formula  symmetry  system  theory  remark  result
TaTiW₂Mo₂  No. 139  -  r2SCAN  -  N(E) within ~0.4 eV of EF 0.782 states/eV per atom
Tl₂VSCl₅  No. 107  -  BLYP  -  ΔEf -1.18 eV per atom
MgAgZn₂Se₄  No. 1  -  HSE06  -  N(E) within ~0.4 eV of EF 0.351 states/eV per atom
Pt2PbGa2  P63/mmc  -  BEEF-vdW  -  N(E) within ~0.2 eV of EF 0.396 states/eV per atom
MgV2O5  Cmcm  +2.4% uniaxial strain along [001]  PET-OMat-S (machine-learned potential)  -  energy relative to the unstrained structure 2.100 meV atom⁻¹; longitudinal stress in uniaxial tension (+) or compression (−) 2.164 GPa
RbZnCO3F  P-6m2  -  PBEsol  -  calculated VBM–CBM gap 0.99 eV
Ba₂PtNiO₆  No. 225  -  SCAN  -  magnetization M 0.40 μB per atom
CaMgTi4O8  Amm2  -  HSE06  doubtful  calculated lowest direct bandgap 0.975 eV